{"formula": "α-alumina", "sg": "R-3c, No. 167", "case": "vacancy–magnesium complex (V(Al)–Mg(Al)), minimum-energy configuration at every charge state", "xc": "HSE06", "remark": "the pair may not be bound; the supercell may bias an open shell's anisotropy; a charge isn't stable at this strain; not checked against measurements", "(-2/-3) charge transition level above the VBM at +2% biaxial strain in the (001) plane [eV]": 1.651}